Relaxed structures from a DFT study of interstitial H in amorphous Sn-Zn oxide (Sn:Zn = 1:1)

They can include metastable forms and reference structures, such as a clean host or a free molecule. Learned potentials proposed many of the starting structures, and made any amorphous part.

A periodic cell (HO93Sn31Zn31, charge -1), relaxed in HSE06:
156
Lattice="12.3916 0 0 0 12.3916 0 0 0 12.3916" pbc="T T T"
O 8.904 4.583 0.128
O 2.196 5.521 0.357
O 12.162 7.039 0.507
Zn 4.165 5.553 0.554
O 3.744 11.002 0.577
O 5.762 8.943 0.818
Zn 0.571 9.516 0.771
O 8.51 10.138 0.827
O 0.541 11.642 0.836
Sn 7.894 12.094 0.76
O 7.745 1.81 0.981
Sn 12.183 2.912 1.034
O 7.359 6.999 1.22
O 1.779 2.457 1.252
Zn 5.943 2.676 1.328
O 10.389 2.204 1.47
O 2.522 8.663 1.514
O 4.495 1.473 1.867
Sn 8.205 5.263 1.876
O 10.034 6.174 1.861
O 6.352 11.656 1.887
O 6.414 4.423 2.015
Zn 9.797 9.689 2.12
Zn 1.698 4.906 2.159
Sn 4.446 11.833 2.226
O 4.409 6.525 2.277
O 11.71 9.098 2.269
Zn 11.759 6.955 2.512
Sn 6.085 7.856 2.591
Zn 0.73 12.212 2.641
O 8.867 12.33 2.599
O 12.316 3.963 2.746
Sn 8.904 1.95 2.846
O 2.656 12.348 2.893
Sn 2.873 2.036 3.015
O 3.171 4.018 3.143
O 1.256 6.532 3.114
O 7.766 8.907 3.141
O 8.821 3.923 3.241
Sn 2.884 7.708 3.256
Zn 5.231 5.009 3.452
O 4.562 8.793 3.511
Zn 6.981 12.113 3.741
O 0.998 1.621 3.83
O 6.974 1.692 3.767
O 6.511 6.492 4.048
O 10.072 10.157 4.025
O 5.037 11.359 4.111
O 10.412 1.688 4.213
O 12.279 11.488 4.18
Sn 12.027 9.438 4.252
O 1.659 9.033 4.448
O 11.619 7.401 4.539
Sn 12.041 2.992 4.567
Zn 10.356 12.152 4.62
O 3.892 1.753 4.772
Sn 8.33 9.581 4.881
O 3.1 6.543 5.022
Zn 8.763 4.156 5.142
Zn 3.096 4.461 5.116
Zn 5.011 9.664 5.144
O 5.131 4.08 5.192
Zn 0.913 6.327 5.156
O 7.852 11.418 5.316
Sn 5.884 2.249 5.394
O 1.087 4.275 5.429
Zn 3.855 12.293 5.357
Zn 0.923 0.282 5.473
O 10.708 4.162 5.58
O 8.59 5.983 5.788
Zn 10.292 6.933 5.819
O 6.681 8.821 5.769
Sn 6.864 6.859 6.04
O 2.292 11.474 6.036
O 7.757 2.804 6.1
O 0.053 1.863 6.326
O 9.496 8.748 6.258
O 12.166 9.629 6.294
O 5.576 0.437 6.359
Sn 1.792 9.563 6.486
O 3.808 9.056 6.565
O 10.462 11.86 6.594
O 5.249 6.164 6.848
Sn 3.404 6.929 7.05
O 1.448 7.459 6.989
Zn 7.076 11.698 7.121
Zn 1.373 3.255 7.266
O 2.948 4.893 7.365
Zn 4.867 4.364 7.524
O 10.909 6.179 7.528
Sn 10.507 10.033 7.465
Sn 10.693 4.132 7.571
O 5.732 2.691 7.65
H 0.366 12.011 7.73
O 9.991 2.23 7.766
Sn 11.412 0.763 7.878
Zn 4.545 1.111 7.926
O 2.74 1.92 8.004
Sn 7.827 2.535 8.088
O 7.339 7.224 8.073
O 8.642 10.678 8.132
O 6.115 10.17 8.234
O 8.755 4.434 8.317
O 2.205 9.839 8.446
O 0.029 4.236 8.507
Zn 9.187 6.492 8.507
O 7.657 0.613 8.569
Zn 0.197 6.492 8.622
Sn 4.185 9.911 8.705
O 4.269 7.786 8.78
O 9.597 8.35 8.856
Sn 7.659 9.053 8.886
O 4.128 11.978 9.002
O 11.64 9.878 9.077
O 0.16 1.721 9.214
Zn 2.664 4.57 9.48
O 4.619 4.946 9.499
O 10.532 12.299 9.627
Sn 2.03 1.213 9.723
O 1.784 6.212 9.781
Zn 1.037 9.94 9.942
O 7.213 2.931 10.016
Sn 5.427 6.73 10.048
Sn 8.567 11.948 10.023
O 9.924 5.779 10.321
O 12.011 7.452 10.337
Zn 11.911 3.192 10.378
O 9.889 2.916 10.522
O 2.049 3.094 10.524
Sn 8.531 4.391 10.498
O 6.731 8.234 10.527
Sn 10.578 8.856 10.534
O 8.602 9.979 10.59
O 1.114 11.878 10.556
Zn 5.655 3.821 10.726
O 4.398 9.967 10.697
O 6.853 5.512 10.775
Zn 4.925 11.932 10.869
O 3.363 0.876 11.288
O 6.905 12.089 11.303
O 1.798 8.861 11.509
Sn 11.617 12.143 11.456
Sn 1.26 6.855 11.559
O 4.272 7.101 11.66
O 11.462 10.154 11.771
O 9.502 0.104 11.899
O 12.123 1.618 11.877
O 9.509 7.843 11.954
O 11.859 4.383 12.088
Zn 9.425 2.164 12.185
Zn 3.05 2.735 12.16
Sn 10.54 5.994 12.259
Sn 7.636 8.6 12.296
Zn 2.211 12.043 12.322
O 4.709 3.701 12.369
Sn 3.835 9.002 12.366

A periodic cell (O93Sn31Zn31), relaxed in r2SCAN:
155
Lattice="12.3916 0 0 0 12.3916 0 0 0 12.3916" pbc="T T T"
O 8.921 4.577 0.124
O 2.217 5.458 0.339
O 12.165 7.057 0.445
Zn 4.187 5.527 0.559
O 3.781 11.023 0.563
O 5.757 8.965 0.818
Zn 0.634 9.528 0.784
O 8.535 10.139 0.808
O 0.558 11.656 0.838
Sn 7.904 12.096 0.774
O 7.754 1.82 0.969
Sn 12.196 2.901 1.009
O 1.786 2.401 1.217
O 7.334 6.99 1.198
Zn 5.932 2.657 1.316
O 10.404 2.18 1.442
O 2.516 8.717 1.543
O 4.513 1.446 1.891
Sn 8.194 5.272 1.878
O 10.038 6.198 1.867
O 6.377 11.625 1.929
O 6.393 4.415 1.998
Zn 9.883 9.706 2.034
Zn 1.703 4.895 2.144
O 11.749 9.071 2.247
O 4.398 6.526 2.276
Sn 4.457 11.801 2.26
Zn 11.774 6.943 2.484
Sn 6.072 7.86 2.59
Zn 0.725 12.206 2.629
O 8.903 12.329 2.609
O 12.319 3.968 2.733
Sn 8.903 1.963 2.824
O 2.656 12.313 2.945
Sn 2.872 2.022 3.001
O 3.163 4.013 3.136
O 1.253 6.524 3.084
O 7.735 8.919 3.116
O 8.845 3.938 3.236
Sn 2.876 7.718 3.265
Zn 5.211 5.004 3.439
O 4.558 8.811 3.532
O 6.966 1.694 3.737
O 0.979 1.613 3.821
Zn 7.001 12.116 3.76
O 6.52 6.479 4.046
O 10.08 10.135 3.971
O 10.387 1.685 4.234
Sn 12.026 9.415 4.245
O 5.051 11.377 4.17
O 12.26 11.474 4.157
O 11.646 7.364 4.532
O 1.67 9.056 4.452
Zn 10.316 12.129 4.546
Sn 12.014 2.99 4.551
O 3.864 1.756 4.791
Sn 8.335 9.584 4.846
O 3.063 6.533 5.03
Zn 8.76 4.164 5.134
Zn 3.088 4.425 5.128
Zn 0.904 6.271 5.128
O 5.108 4.103 5.185
Zn 5.015 9.681 5.166
O 7.984 11.473 5.3
Zn 0.886 0.271 5.404
Sn 5.862 2.26 5.354
O 1.081 4.228 5.443
Zn 3.806 12.295 5.382
O 10.708 4.195 5.578
O 8.615 5.983 5.811
Zn 10.313 6.917 5.8
O 6.688 8.86 5.795
Sn 6.878 6.872 6.039
O 7.716 2.849 6.076
O 2.229 11.524 6.124
O 9.508 8.726 6.214
O 5.587 0.436 6.349
O 0.005 1.781 6.337
O 12.154 9.574 6.306
Sn 1.782 9.567 6.488
O 3.805 9.079 6.578
O 10.716 11.836 6.606
O 5.263 6.171 6.872
O 1.438 7.467 7.013
Sn 3.402 6.921 7.056
Zn 7.093 11.723 7.075
Zn 1.374 3.154 7.242
O 2.939 4.892 7.354
Zn 4.848 4.372 7.532
Sn 10.498 9.986 7.476
Sn 10.675 4.202 7.582
O 10.983 6.222 7.551
O 9.866 2.313 7.697
O 5.709 2.709 7.663
Sn 11.222 0.886 7.857
Zn 4.58 1.114 7.898
O 2.795 1.954 7.939
O 8.627 10.698 8.038
Sn 7.761 2.587 8.077
O 7.355 7.259 8.072
O 8.728 4.517 8.318
O 6.07 10.266 8.254
O 7.618 0.636 8.539
O 12.384 3.966 8.505
Zn 9.205 6.544 8.516
O 2.156 9.849 8.46
Zn 0.256 6.708 8.562
Sn 4.143 9.923 8.711
O 4.231 7.789 8.802
O 9.632 8.402 8.824
Sn 7.629 9.104 8.86
O 3.948 12.06 9.021
O 0.277 1.319 9.076
O 11.614 10.07 9.111
Zn 2.63 4.465 9.424
O 4.586 4.916 9.522
O 10.457 0.003 9.584
Sn 2.198 0.998 9.624
O 1.703 6.089 9.753
O 7.24 2.925 10.042
Sn 5.422 6.715 10.046
Zn 1.008 9.789 9.981
Sn 8.507 12.009 10.035
O 12.15 7.689 10.235
Zn 12.088 3.101 10.33
O 9.99 5.817 10.301
O 1.954 2.958 10.429
O 9.962 2.936 10.477
Sn 8.577 4.406 10.48
O 6.718 8.251 10.511
Sn 10.567 8.918 10.544
O 8.585 10.022 10.547
O 1.195 11.757 10.602
Zn 5.673 3.811 10.742
O 4.406 9.997 10.691
O 6.87 5.509 10.768
Zn 4.897 11.929 10.988
O 3.413 0.883 11.333
O 6.863 12.102 11.33
Sn 11.661 12.137 11.377
Sn 1.288 6.807 11.537
O 1.857 8.814 11.525
O 4.267 7.084 11.67
O 12.124 1.63 11.792
O 11.435 10.177 11.831
O 9.494 0.115 11.88
O 9.509 7.85 11.935
Zn 9.467 2.161 12.133
Zn 2.998 2.753 12.083
O 11.9 4.387 12.075
Sn 10.546 5.971 12.271
Sn 7.626 8.599 12.291
O 4.681 3.675 12.359
Sn 3.838 9.003 12.366
Zn 2.226 12.076 12.361

A periodic cell (HO93Sn31Zn31, charge +1), relaxed in r2SCAN:
156
Lattice="12.3916 0 0 0 12.3916 0 0 0 12.3916" pbc="T T T"
O 8.902 4.597 0.147
Zn 2.15 12.088 0.196
O 2.2 5.437 0.313
O 12.174 7.102 0.483
Zn 4.169 5.532 0.564
O 3.735 10.96 0.596
Zn 0.555 9.145 0.741
O 5.718 8.935 0.847
O 8.536 10.128 0.829
Sn 7.891 12.082 0.764
O 0.331 12.116 0.905
O 7.74 1.824 0.982
Sn 12.21 2.87 0.952
O 1.806 2.481 1.168
Zn 5.923 2.667 1.322
O 7.326 6.99 1.274
O 10.419 2.156 1.401
O 2.454 8.649 1.52
O 4.522 1.441 1.876
Sn 8.18 5.26 1.907
O 10.022 6.211 1.893
O 6.354 11.624 1.902
O 6.381 4.406 2.05
Zn 9.952 9.837 2.018
Zn 1.683 4.881 2.124
O 4.365 6.516 2.3
O 11.751 9.084 2.295
Sn 4.441 11.794 2.259
Zn 11.724 6.919 2.56
Sn 6.021 7.855 2.635
O 8.897 12.305 2.575
O 12.298 3.951 2.684
Zn 0.579 12.299 2.724
O 2.578 12.33 2.749
Sn 8.921 1.937 2.82
Sn 2.866 2.018 2.957
O 3.15 4.011 3.132
O 1.215 6.506 3.091
O 8.863 3.92 3.236
O 7.605 9.002 3.16
Sn 2.827 7.715 3.278
Zn 5.191 5.008 3.473
O 4.494 8.806 3.557
Zn 7.018 12.081 3.734
O 1.001 1.644 3.836
O 6.997 1.666 3.751
O 10.072 10.13 3.982
O 6.481 6.49 4.107
O 10.395 1.665 4.214
O 5.059 11.355 4.152
Sn 12.015 9.432 4.29
O 12.225 11.49 4.25
Sn 11.991 3.008 4.514
O 1.652 9.064 4.492
O 11.627 7.381 4.589
O 3.902 1.699 4.717
Zn 10.259 12.139 4.699
Sn 8.34 9.576 4.862
Zn 8.718 4.204 5.121
Zn 3.046 4.451 5.086
Zn 0.868 6.297 5.139
O 3.009 6.538 5.056
O 5.054 4.084 5.223
Zn 5.02 9.664 5.173
Sn 5.856 2.247 5.33
O 8.04 11.491 5.296
O 1.038 4.287 5.422
Zn 3.876 12.278 5.393
Zn 0.843 0.293 5.462
O 10.672 4.206 5.552
O 8.607 6.016 5.854
Zn 10.307 6.945 5.88
O 6.697 8.889 5.859
O 7.665 2.914 6.09
Sn 6.865 6.899 6.094
O 2.266 11.578 6.1
O 12.387 1.87 6.287
O 9.524 8.77 6.263
O 5.622 0.427 6.355
O 12.163 9.604 6.355
Sn 1.79 9.632 6.521
O 3.8 9.1 6.602
O 10.721 11.91 6.683
O 5.226 6.193 6.876
Sn 3.371 6.933 7.067
O 1.43 7.516 7.07
Zn 7.148 11.732 7.073
H 2.418 1.122 7.198
Zn 1.365 3.284 7.18
O 2.893 4.86 7.354
Sn 10.611 4.146 7.546
Zn 4.842 4.372 7.461
Sn 10.523 10.059 7.514
O 11.02 6.14 7.595
O 2.811 1.877 7.671
O 9.815 2.262 7.668
O 5.682 2.706 7.691
Sn 11.342 0.982 7.911
Zn 4.777 1.061 8.018
Sn 7.742 2.601 8.09
O 8.648 10.749 8.086
O 7.311 7.263 8.154
O 8.707 4.521 8.331
O 6.084 10.285 8.289
O 0.737 0.451 8.453
O 12.204 3.46 8.524
O 2.171 9.905 8.495
O 7.564 0.656 8.578
Zn 9.222 6.545 8.566
Zn 0.23 6.846 8.565
Sn 4.16 9.911 8.729
O 4.191 7.795 8.823
O 9.632 8.402 8.85
Sn 7.658 9.135 8.911
O 3.93 12.096 9.03
O 11.608 10.07 9.177
Zn 2.69 4.465 9.413
O 4.609 4.969 9.47
O 10.552 0.139 9.638
Sn 2.234 0.829 9.691
O 1.532 5.921 9.731
O 7.161 2.975 10.031
Sn 5.452 6.758 10.028
Zn 1.019 9.91 10.026
Sn 8.574 12.056 10.024
O 2.206 2.806 10.232
O 9.97 5.78 10.325
O 12.069 7.627 10.286
Zn 11.747 3.33 10.42
O 9.797 2.921 10.492
Sn 8.487 4.445 10.51
O 6.731 8.306 10.559
Sn 10.561 8.966 10.589
O 8.664 10.078 10.561
Zn 5.604 3.843 10.732
O 4.393 9.997 10.706
O 1.177 11.754 10.806
O 6.831 5.556 10.85
Zn 4.909 11.877 11.143
O 6.893 12.098 11.328
O 3.415 0.777 11.439
Sn 1.24 6.729 11.501
O 1.851 8.729 11.466
Sn 11.641 12.197 11.532
O 12.153 1.776 11.588
O 4.273 7.067 11.655
O 9.511 0.126 11.903
O 9.484 7.856 11.945
O 11.494 10.163 11.926
Zn 3.047 2.676 12.034
O 11.872 4.458 12.084
Zn 9.351 2.196 12.174
Sn 10.507 6.03 12.296
O 4.672 3.684 12.37
Sn 7.6 8.578 12.37
Sn 3.801 8.962 12.36

A periodic cell (HO93Sn31Zn31, charge +1), relaxed in HSE06:
156
Lattice="12.3916 0 0 0 12.3916 0 0 0 12.3916" pbc="T T T"
O 8.888 4.612 0.135
Zn 2.152 12.047 0.183
O 2.189 5.474 0.318
O 12.155 7.103 0.459
Zn 4.157 5.544 0.559
O 3.733 10.937 0.63
Zn 0.537 9.155 0.744
O 8.517 10.12 0.819
Sn 7.894 12.081 0.757
O 5.724 8.908 0.855
O 0.336 12.059 0.896
O 7.746 1.817 0.988
Sn 12.201 2.882 0.961
O 1.792 2.499 1.176
Zn 5.925 2.681 1.311
O 7.346 6.991 1.3
O 10.422 2.161 1.41
O 2.464 8.635 1.524
O 4.511 1.46 1.868
Sn 8.187 5.247 1.898
O 10.021 6.194 1.88
O 6.348 11.651 1.884
Zn 9.915 9.84 2.049
O 6.396 4.411 2.057
Zn 1.68 4.88 2.127
O 4.372 6.514 2.308
O 11.733 9.079 2.303
Sn 4.444 11.824 2.251
Zn 11.716 6.935 2.553
Sn 6.028 7.851 2.647
O 8.893 12.305 2.559
O 12.295 3.931 2.7
Zn 0.598 12.304 2.714
O 2.591 12.353 2.75
Sn 8.922 1.931 2.815
Sn 2.862 2.027 2.958
O 3.135 4.006 3.145
O 1.217 6.514 3.081
O 8.85 3.91 3.23
O 7.609 9.001 3.177
Sn 2.831 7.708 3.276
Zn 5.212 5.018 3.485
O 4.499 8.777 3.568
Zn 7.013 12.083 3.725
O 1.004 1.643 3.841
O 7.015 1.665 3.768
O 10.073 10.126 4.002
O 6.483 6.507 4.12
O 5.044 11.349 4.13
O 10.396 1.661 4.199
O 12.226 11.475 4.229
Sn 12.018 9.426 4.292
Sn 11.99 2.993 4.521
O 1.646 9.049 4.497
O 11.629 7.382 4.589
O 3.927 1.703 4.69
Zn 10.273 12.137 4.697
Sn 8.339 9.579 4.873
Zn 8.718 4.198 5.122
Zn 3.047 4.449 5.097
Zn 0.871 6.281 5.112
O 2.991 6.539 5.058
O 5.064 4.07 5.224
Zn 5.016 9.656 5.17
Sn 5.867 2.245 5.329
O 8.021 11.48 5.29
O 1.029 4.266 5.43
Zn 3.866 12.289 5.364
Zn 0.835 0.274 5.451
O 10.67 4.177 5.564
O 8.594 6.015 5.86
Zn 10.304 6.937 5.879
O 6.702 8.887 5.854
O 7.665 2.905 6.106
Sn 6.869 6.912 6.099
O 2.264 11.563 6.09
O 12.364 1.847 6.283
O 9.528 8.767 6.255
O 12.168 9.61 6.348
O 5.62 0.444 6.35
Sn 1.792 9.622 6.523
O 3.794 9.097 6.605
O 10.721 11.898 6.688
O 5.226 6.21 6.852
Sn 3.377 6.938 7.06
O 1.454 7.535 7.099
Zn 7.149 11.742 7.079
H 2.385 1.105 7.208
Zn 1.345 3.254 7.184
O 2.903 4.882 7.356
Sn 10.613 4.139 7.548
Zn 4.853 4.388 7.459
Sn 10.514 10.048 7.502
O 2.805 1.868 7.632
O 11.015 6.127 7.592
O 9.826 2.26 7.691
O 5.693 2.718 7.71
Sn 11.329 0.965 7.91
Zn 4.737 1.087 7.986
Sn 7.745 2.598 8.097
O 8.641 10.728 8.064
O 7.306 7.284 8.15
O 8.723 4.509 8.335
O 6.071 10.275 8.308
O 0.732 0.529 8.48
O 12.201 3.489 8.53
O 2.181 9.922 8.492
O 7.607 0.657 8.585
Zn 9.217 6.543 8.562
Zn 0.229 6.832 8.569
Sn 4.157 9.901 8.743
O 4.209 7.798 8.816
O 9.619 8.4 8.854
Sn 7.657 9.141 8.915
O 3.926 12.113 9.04
O 11.586 10.071 9.154
Zn 2.697 4.483 9.418
O 4.614 5.004 9.469
O 10.557 0.14 9.646
Sn 2.242 0.819 9.708
O 1.5 5.902 9.764
O 7.173 2.991 10.025
Sn 5.457 6.777 10.033
Zn 1.003 9.893 10.015
Sn 8.59 12.056 10.031
O 2.276 2.785 10.216
O 9.972 5.78 10.334
O 12.088 7.671 10.274
Zn 11.733 3.322 10.429
O 9.791 2.928 10.507
Sn 8.494 4.448 10.505
O 8.676 10.093 10.538
O 6.744 8.314 10.568
Sn 10.553 8.969 10.574
Zn 5.611 3.869 10.714
O 4.379 9.998 10.717
O 6.848 5.571 10.813
O 1.168 11.755 10.79
Zn 4.922 11.879 11.116
O 6.912 12.109 11.323
O 3.409 0.75 11.455
Sn 1.233 6.751 11.506
O 1.858 8.725 11.48
Sn 11.648 12.194 11.531
O 12.146 1.769 11.615
O 4.291 7.085 11.654
O 9.518 0.118 11.905
O 9.479 7.86 11.931
O 11.493 10.167 11.888
Zn 3.064 2.651 12.047
O 11.849 4.452 12.104
Zn 9.358 2.185 12.182
Sn 10.497 6.03 12.293
O 4.678 3.694 12.355
Sn 7.599 8.558 12.383
Sn 3.807 8.96 12.376

A periodic cell (HO93Sn31Zn31, charge +1), relaxed in r2SCAN:
156
Lattice="12.3916 0 0 0 12.3916 0 0 0 12.3916" pbc="T T T"
Sn 3.882 8.973 0.007
Zn 2.222 12.072 0.009
O 8.909 4.631 0.12
O 2.236 5.396 0.369
O 12.15 7.055 0.424
Zn 4.217 5.46 0.622
O 3.839 11.013 0.563
Sn 7.903 12.105 0.741
O 8.561 10.152 0.823
O 5.764 8.968 0.857
O 7.748 1.842 0.966
Zn 0.85 9.528 0.972
O 0.797 11.456 1.036
Sn 12.195 2.835 1.052
O 1.748 2.273 1.182
O 7.326 6.997 1.212
Zn 5.921 2.623 1.328
O 10.407 2.128 1.357
O 2.61 8.705 1.62
O 4.483 1.412 1.878
Sn 8.165 5.283 1.889
O 10.027 6.215 1.91
Zn 10.071 9.853 1.897
O 6.401 11.658 1.926
O 6.365 4.412 1.974
Zn 1.673 4.895 2.168
O 4.401 6.497 2.325
O 11.819 9.047 2.28
Sn 4.485 11.765 2.279
Zn 11.757 6.968 2.521
Sn 6.059 7.843 2.631
O 8.929 12.336 2.584
O 12.319 3.942 2.733
Zn 0.822 12.095 2.749
Sn 8.906 1.961 2.78
Sn 2.865 1.987 3.004
O 3.138 3.976 3.084
O 1.238 6.525 3.101
O 7.628 8.982 3.122
O 2.751 12.271 3.136
O 8.855 3.932 3.197
Sn 2.88 7.69 3.333
Zn 5.246 5 3.458
O 4.561 8.744 3.638
O 6.968 1.704 3.732
O 0.985 1.586 3.831
Zn 7.029 12.118 3.752
O 10.078 10.115 3.904
O 6.583 6.443 4.063
O 10.393 1.696 4.199
O 5.116 11.331 4.182
O 12.248 11.454 4.248
Sn 11.995 9.406 4.309
Sn 12.02 2.973 4.543
O 1.648 9.034 4.507
Zn 10.284 12.124 4.515
O 11.647 7.363 4.582
O 3.843 1.792 4.813
Sn 8.344 9.575 4.817
Zn 8.759 4.178 5.087
Zn 3.08 4.391 5.065
O 3.036 6.487 5.072
O 5.062 4.127 5.187
Zn 0.884 6.263 5.159
Zn 5.058 9.669 5.225
Sn 5.836 2.281 5.326
O 8.016 11.469 5.285
Zn 3.795 12.281 5.297
O 1.099 4.221 5.433
Zn 0.895 0.25 5.456
O 10.72 4.216 5.528
O 8.653 5.976 5.837
O 6.728 8.833 5.833
Zn 10.301 6.976 5.851
O 7.631 2.966 6.073
Sn 6.904 6.846 6.074
O 9.538 8.793 6.219
O 2.257 11.521 6.163
O 5.58 0.463 6.313
O 0.028 1.794 6.327
O 12.142 9.577 6.402
Sn 1.781 9.573 6.519
O 3.806 9.047 6.618
O 10.675 11.891 6.569
O 5.282 6.165 6.944
Zn 7.07 11.724 7.027
Sn 3.402 6.903 7.075
O 1.438 7.458 7.065
Zn 1.428 3.203 7.2
Sn 10.6 4.234 7.518
O 2.884 4.896 7.455
Sn 10.47 10.091 7.508
O 9.753 2.368 7.569
Zn 4.786 4.372 7.59
O 11.017 6.221 7.584
O 5.658 2.73 7.706
Sn 11.16 1.011 7.755
Zn 4.59 1.096 7.876
O 2.777 1.98 7.989
Sn 7.696 2.614 8.064
O 7.447 7.268 8.085
O 8.571 10.729 8.054
O 8.713 4.569 8.349
O 6.045 10.236 8.255
O 12.245 3.648 8.422
O 7.446 0.662 8.499
O 2.139 9.82 8.491
Zn 9.282 6.614 8.581
Zn 0.244 6.835 8.582
Sn 4.131 9.887 8.721
O 9.728 8.491 8.846
O 4.165 7.733 8.866
Sn 7.619 9.107 8.878
O 0.252 0.739 9.036
O 3.92 12.025 8.965
O 11.537 10.381 9.223
O 10.194 0.245 9.413
Zn 2.575 4.374 9.497
Sn 2.242 0.836 9.559
O 4.504 4.874 9.617
O 1.31 5.784 9.89
Zn 1.068 9.634 10.047
Sn 8.329 12.047 10.002
O 7.301 2.905 10.067
Sn 5.394 6.682 10.098
O 12.25 7.956 10.186
Zn 11.985 3.65 10.342
O 10.088 5.829 10.326
O 1.749 2.802 10.472
O 10.043 3.033 10.487
Sn 8.597 4.439 10.472
O 6.714 8.213 10.535
Sn 10.552 9.028 10.622
O 8.518 10.042 10.551
O 6.858 5.471 10.744
O 4.384 9.955 10.695
O 1.339 11.597 10.655
Sn 11.697 12.034 10.686
Zn 5.693 3.756 10.751
Zn 4.84 11.868 11.088
H 0.552 1.806 11.249
O 3.399 0.858 11.305
O 6.751 12.08 11.346
Sn 1.313 6.756 11.61
O 1.934 8.706 11.608
O 9.336 0.167 11.746
O 12.167 1.433 11.739
O 4.275 7.032 11.734
O 11.332 10.396 11.846
O 9.512 7.873 11.941
Zn 9.454 2.113 12.044
Zn 2.997 2.692 12.063
O 11.905 4.37 12.172
Sn 10.511 5.996 12.33
Sn 7.62 8.623 12.323
O 4.665 3.618 12.352

A periodic cell (HO93Sn31Zn31, charge +1), relaxed in HSE06:
156
Lattice="12.3916 0 0 0 12.3916 0 0 0 12.3916" pbc="T T T"
Sn 3.894 8.965 0.016
O 8.901 4.643 0.101
O 2.23 5.425 0.378
O 12.141 7.042 0.412
Zn 4.208 5.469 0.624
O 3.842 10.992 0.584
Sn 7.887 12.11 0.732
O 8.542 10.152 0.809
O 5.771 8.937 0.864
O 7.74 1.844 0.982
Zn 0.88 9.5 1.026
O 0.81 11.418 1.043
Sn 12.185 2.847 1.057
O 1.727 2.292 1.194
O 7.353 6.999 1.242
Zn 5.914 2.639 1.322
O 10.407 2.137 1.359
O 2.635 8.677 1.625
O 4.467 1.428 1.877
Sn 8.177 5.265 1.87
O 10.028 6.192 1.888
Zn 10.048 9.872 1.916
O 6.388 11.679 1.912
O 6.379 4.421 1.982
Zn 1.669 4.893 2.176
O 4.413 6.49 2.34
O 11.807 9.04 2.293
Sn 4.482 11.792 2.271
Zn 11.748 6.969 2.522
Sn 6.068 7.839 2.645
O 8.92 12.339 2.559
O 12.312 3.925 2.745
Zn 0.829 12.093 2.745
Sn 8.905 1.955 2.775
Sn 2.856 1.99 3.012
O 3.118 3.965 3.099
O 1.245 6.53 3.102
O 7.622 8.988 3.14
O 2.753 12.289 3.12
O 8.84 3.922 3.191
Sn 2.891 7.675 3.34
Zn 5.277 5.013 3.481
O 4.565 8.718 3.644
Zn 7.024 12.116 3.741
O 0.987 1.587 3.845
O 6.983 1.701 3.75
O 10.079 10.111 3.913
O 6.578 6.466 4.087
O 10.396 1.692 4.18
O 5.101 11.325 4.16
O 12.247 11.438 4.235
Sn 11.996 9.398 4.315
Sn 12.018 2.962 4.549
O 1.642 9.015 4.513
Zn 10.291 12.123 4.519
O 11.646 7.362 4.583
O 3.861 1.784 4.795
Sn 8.349 9.578 4.823
Zn 8.751 4.176 5.088
Zn 3.079 4.393 5.07
O 3.03 6.487 5.08
O 5.066 4.105 5.19
Zn 0.893 6.263 5.153
Zn 5.059 9.657 5.219
Sn 5.842 2.271 5.326
O 8.012 11.463 5.269
Zn 3.79 12.28 5.277
O 1.088 4.205 5.441
Zn 0.881 0.231 5.458
O 10.712 4.186 5.541
O 8.64 5.979 5.839
O 6.741 8.841 5.832
Zn 10.299 6.969 5.853
O 7.625 2.958 6.087
Sn 6.91 6.867 6.085
O 2.256 11.5 6.144
O 9.551 8.794 6.206
O 5.584 0.472 6.313
O 0.005 1.777 6.328
O 12.149 9.581 6.395
Sn 1.786 9.562 6.517
O 3.803 9.04 6.619
O 10.677 11.884 6.575
O 5.286 6.178 6.921
Zn 7.085 11.734 7.024
Sn 3.411 6.907 7.076
O 1.457 7.465 7.079
Zn 1.405 3.184 7.205
Sn 10.598 4.228 7.522
O 2.897 4.91 7.457
Sn 10.467 10.084 7.5
O 9.755 2.365 7.593
Zn 4.802 4.386 7.586
O 11.013 6.208 7.585
O 5.663 2.735 7.728
Sn 11.145 1 7.755
Zn 4.582 1.101 7.871
O 2.761 1.957 7.983
O 8.569 10.712 8.022
Sn 7.695 2.611 8.068
O 7.452 7.294 8.083
O 8.724 4.562 8.347
O 6.039 10.229 8.272
O 12.238 3.666 8.427
O 7.473 0.663 8.507
O 2.155 9.811 8.486
Zn 9.283 6.622 8.58
Zn 0.241 6.841 8.591
Sn 4.134 9.882 8.729
O 9.726 8.502 8.846
O 4.198 7.737 8.856
Sn 7.623 9.121 8.881
O 0.243 0.76 9.03
O 3.917 12.024 8.973
O 11.535 10.386 9.192
O 10.193 0.238 9.417
Zn 2.579 4.405 9.504
Sn 2.24 0.844 9.562
O 4.512 4.908 9.614
O 1.321 5.816 9.907
Zn 1.076 9.627 10.045
Sn 8.33 12.055 10.013
O 7.304 2.924 10.055
Sn 5.404 6.702 10.105
O 12.239 7.981 10.193
Zn 11.972 3.612 10.349
O 10.074 5.833 10.332
O 1.769 2.798 10.464
O 10.031 3.041 10.496
Sn 8.598 4.444 10.459
O 6.736 8.222 10.547
O 8.524 10.07 10.521
Sn 10.545 9.052 10.608
O 1.335 11.605 10.627
Sn 11.71 12.039 10.649
Zn 5.693 3.782 10.736
O 6.87 5.487 10.714
O 4.367 9.946 10.702
Zn 4.838 11.864 11.06
O 3.383 0.841 11.305
H 0.569 1.786 11.272
O 6.745 12.087 11.338
Sn 1.308 6.766 11.621
O 1.946 8.692 11.62
O 9.297 0.187 11.746
O 12.172 1.423 11.737
O 4.3 7.042 11.737
O 11.3 10.441 11.801
O 9.515 7.89 11.925
Zn 9.445 2.119 12.053
Zn 3 2.667 12.075
O 11.891 4.365 12.176
O 4.665 3.624 12.341
Sn 10.506 6.001 12.316
Sn 7.623 8.604 12.34
Zn 2.221 12.021 12.383
